a single N adatom on bare GaAs(110) by r2SCAN+rVV10 (remark: not checked against measurements; one such structure, met by chance) -> adsorption energy from the free atom, once it has entered or rearranged the surface -3.244 eV